Calculated properties

## BaSrPbHfO6 (F-43m)
PBEsol results
remark: doubtful: the cell and its end members may not have kept one structure
energy of mixing from Ba2PbHfO6 and Sr2PbHfO6 in the Fm-3m structure: 2.087 meV/atom